Q: What does r2SCAN give for tetragonal MnFe₃Al₄ in P4/mmm?
A: The maximum local magnetic moment is 2.98 μB, the magnetization is 0.06 T, the modulus of the electron spin polarization P(E_F) is 14 % and the energy advantage of parallel spin alignment over the best alternative arrangement is -78 meV per magnetic atom.

Q: What does r2SCAN give for monoclinic La₂SiO₅ in C2/c?
A: The formation energy is -3.59 eV/atom.

Task: estimate the a learned potential, on slabs that it relaxed and DFT didn't result for SrLa2SnF4 in R-3m.
Answer: area-weighted surface energy of the Wulff shape (MLIP-relaxed slabs, no DFT relaxation) 0.53 J/m2, relative area of the predominant {hkl} family on the equilibrium crystal shape (ECS), from MLIP-optimized slabs without DFT reoptimization 72 %, flatness of the Wulff construction from slabs optimized with a machine-learned interatomic potential and not with DFT 1.01, equilibrium morphology elongation (slabs optimised with an ML potential, not with DFT) 1 and sphericity Ψ of the Wulff construction from slabs optimized with a machine-learned interatomic potential and not with DFT 0.88

Q: What does r2SCAN give for Mg18Ti6O23 in Pmmm?
A: The ε_elec from r2SCAN is 5.30.

Q: What does PBEsol, at the ground state's structure give for monoclinic CaLaAlGeN₄ in P2₁?
A: The estimated E_C − E_5d(Ce³⁺) is 0.57 eV.

Q: What does HSE06 give for rhombohedral NiHf₃S₆ in R3?
A: The calculated energy band gap is 1.20 eV.

Task: estimate the the RPA on parting layers (on PBEsol's orbitals, with r2SCAN+rVV10's spacing and relaxation) result for triclinic Si₄B₂O₁₁ in P1̄.
Answer: E_exf (RPA) 5.5 meV/Å²

Q: What does DD-r2SCANH with spin-orbit coupling give for rhombohedral Zn₂TiO₄ in R3̄?
A: The calculated energy band gap is 6.39 eV.
Experimentally, Zn2TiO4 (cubic inverse spinel, Fd-3m) has an optical gap of 3.44 eV (direct Tauc plot, phase assigned within multiphase powder, diffuse reflectance Tauc plot).

Q: What does r2SCAN+rVV10 give for Sr2PtO3 in Pmm2?
A: The total magnetic moment per atom is 0.00 Bohr magnetons per atom.

Task: estimate the r2SCAN+rVV10 result for RhCuGa2 in P21.
Answer: G-modulus 60 GPa and Young's modulus 159 GPa

Q: What does DD-r2SCANH with spin-orbit coupling give for rhombohedral BaPbHf₂O₆ in R3?
A: The E_g^dir − E_g (DD-r2SCANH) is 0.10 eV.

Task: estimate the r2SCAN result for the orthorhombic LiTaO₃ (010) surface in Pnma.
Answer: ionisation energy 5.47 eV